Calculated properties

We ran r2SCAN+D3(BJ) on the (110) surface plane of Cs3Au2Br (P4/mmm, tetragonal) (slab thickness = 8.9 Å) (remark: doubtful: it includes the strain energy of another functional's geometry) and found that its specific surface energy is 0.24 J/m². We ran HISS on the (110) surface plane of MgRuNiGa (F-43m, cubic) (slab thickness = 8.4 Å) (remark: doubtful: it includes the strain energy of another functional's geometry) and found that its specific surface energy is 1.91 J/m². When the (010) surface plane of RbC (Pnma, orthorhombic) (slab thickness = 7.0 Å) is calculated with PET-OMAD-S (machine-learned potential), the specific surface energy is 0.27 J/m². We ran HISS on the (100) surface plane of SrMgIn3 (I-4m2, tetragonal) (slab thickness = 4.7 Å) (remark: doubtful: it includes the strain energy of another functional's geometry) and found that its specific surface energy is 0.70 J/m². When the (11-20) surface of KIrS2 (P-3m1) (11.0 Å film) is calculated with MS-PBEl (remark: doubtful: it includes the strain energy of another functional's geometry), the specific surface energy is 0.75 J/m². We ran MS-PBEl on the (100) surface plane of Ag2CdSiTe4 (I-42m, tetragonal) (slab thickness = 9.4 Å) (remark: doubtful: it includes the strain energy of another functional's geometry) and found that its specific surface energy is 0.39 J/m². When the (10-11) surface plane of Ti7Sn4 (R-3m, rhombohedral) (slab thickness = 4.8 Å) is calculated with DFT-r2SCAN, the specific surface energy is 1.57 J/m². When the (0001) surface plane of ilmenite-type zinc metastannate (R-3, rhombohedral) (slab thickness = 4.7 Å) is calculated with rigid-ion Morse (force field), the specific surface energy is 0.80 J/m². We ran DFT-PBEsol on the (10-11) surface plane of Mg8ScPt6 (R-3, rhombohedral) (slab thickness = 12.3 Å) and found that its specific surface energy is 1.29 J/m². When the (100) surface plane of Sc2AlN3 (P2_1/m, monoclinic) (slab thickness = 16.0 Å) is calculated with r2SCAN+D3(BJ), the specific surface energy is 4.19 J/m². When the (010) surface plane of CdHg2Te3 (Cc, monoclinic) (slab thickness = 13.8 Å) is calculated with r2SCAN+D3(BJ)-ATM+SOC (remark: doubtful: it includes the strain energy of another functional's geometry), the specific surface energy is 0.29 J/m². When the (11-20) surface plane of 1T-palladium diselenide (P-3m1, trigonal) (slab thickness = 5.6 Å) is calculated with DFT (LDA) (remark: doubtful: it includes the strain energy of another functional's geometry), the specific surface energy is 0.90 J/m². When the (11-20) surface plane of Al4PAs3 (P3m1, trigonal) (slab thickness = 9.9 Å) is calculated with PET-OMat-S (machine-learned potential), the specific surface energy is 0.66 J/m². We ran BLYP on the (110) surface plane of Mg3PtAu2 (P4/mmm, tetragonal) (slab thickness = 11.2 Å) (remark: doubtful: it includes the strain energy of another functional's geometry) and found that its specific surface energy is 0.75 J/m². When the (110) surface of Pt4AuCu (P4/mmm) (5.9 Å film) is calculated with AM05 (remark: doubtful: it includes the strain energy of another functional's geometry), the specific surface energy is 2.21 J/m². We ran PET-OMat-S (machine-learned potential) on the (100) surface plane of SrNiGa3 (I4mm, tetragonal) (slab thickness = 6.4 Å) and found that its specific surface energy is 0.79 J/m².